Simulation summary

compound  symmetry  functional  volume [Å³/atom]
Fe4Co3Pd  Im-3m  GGA-PBEsol  11.7